DFT results

compound, space group, case, method, remark, result
CaMg2Au3, P4/mmm, -, HSE06, -, density of states within about 0.2 eV of the Fermi level 0.287 states/eV per atom
HI2Nd, "P6_3/mmc, #194", strained +2.25% in shear between [11-20] and [0001], MS-PBEl, -, net moment 0.8 μB/atom
AgAuSe2Sr2Te4Y2, "Amm2, #38", -, WC, doubtful: it includes the strain energy of another functional's geometry, energy of formation -1.3 eV/atom
Cu2Pd, "C2/m, #12", at p = 8 GPa, r2SCAN, -, density of states within about 0.2 eV of the Fermi level 0.303 states/eV per atom
Al6Sr2Zn, "C2/m, #12", lattice fixed to that of Ca2ZnAl6, r2SCAN, -, mean distance to the nearest neighbour 2.739 Å; mean distance from the Sr site to its 17 nearest neighbours 3.389 Å
CdMg2Se5Zn2, "R3m, #160", -, HSE06, -, calculated band gap 2.3 eV
In4NP3, "R3m, #160", under biaxial strain of +2% in the (0001) plane, PBEsol, -, lowest optical phonon at the zone centre (negative if imaginary) 41.08 cm⁻¹
FeNiPt, "I4mm, #107", under biaxial strain of +1.6% in the (110) plane, PBEsol+DMFT, -, calculated band gap 0.0 eV
CaKO4RbSn, "P2/m, #10", under biaxial strain of -3% in the (001) plane, r2SCAN, -, lowest optical phonon at the zone centre (negative if imaginary) 83.92 cm⁻¹; mean electronic relative permittivity 3.395; long-wavelength refractive index (mean over directions) 1.842
CuLa2Pt, "Amm2, #38", -, r2SCAN, -, density of states within about 0.2 eV of the Fermi level 0.890 states/eV per atom; mean Fermi velocity 3.857 10⁵ m/s
Hf2Sc9Zr, "Immm, #71", "ε_[010] = -0.75%, uniaxial", SevenNet-0 (machine-learned potential), without LO-TO splitting, top optical phonon 161 cm-1
Mo3Rh, P63/mmc, on the lattice of Ru3Rh, HISS+SOC, -, calculated band gap 0.0 eV
Ba2BrCClN2, "Cm, #8", -, SG4, -, bulk modulus 36 GPa
Cd2ZnSe2Te, I-4m2, -, r2SCAN, -, calculated smallest direct gap 1.016 eV
BaCaGe6Ir2, "Amm2, #38", at p = 6 GPa, HSEsol+SOC, -, volume 19 Å³/atom
AlHfIrRu, "F-43m, #216", -, rev-vdW-DF2, -, longitudinal speed of sound in a polycrystal 5.306 km/s; transverse speed of sound in a polycrystal 2.983 km/s; elastic Debye temperature 398.2 K
InIr7, "Fm-3m, #225", -, r2SCAN+rVV10, -, volume 15 Å³/atom
Mg5S2Te3, "I-4m2, #119", -, r2SCAN, -, lowest optical phonon at the zone centre (negative if imaginary) 43.92 cm⁻¹; mean electronic relative permittivity 4.645; long-wavelength refractive index (mean over directions) 2.155; birefringence (extraordinary less ordinary index) 0.008
BCHf2, "Amm2, #38", -, PBEsol, without LO-TO splitting, top optical phonon 573 cm-1
Rh3Ta, "P6_3/mmc, #194", lattice fixed to that of WRh3, HSE06, -, density of states within about 0.2 eV of the Fermi level 0.474 states/eV per atom
Te2Zr, "R-3m, #166", -, vdW-DF3-opt2, -, volume 31 Å³/atom
TaW5, "P-3m1, #164", -, PBEsol, -, "density of states within about 0.2 eV of the Fermi level 0.358 states/eV per atom; Drude plasma energy (mean over directions) 7.193 eV; Drude plasma energy (in the basal plane) 7.263 eV; Drude plasma energy (along c) 7.050 eV; resistivity times mean free path, ρλ (mean over directions) 9.154 10⁻¹⁶ Ω m²; resistivity times mean free path, ρλ (in the basal plane) 9.080 10⁻¹⁶ Ω m²"
CGeSi6, "R3m, #160", -, r2SCAN, -, volume 18 Å³/atom
Sc2Se3Te, "P1, #1", -4.5% biaxial (010) strain at constant perpendicular cell length, HSE06, -, calculated smallest direct gap 0.966 eV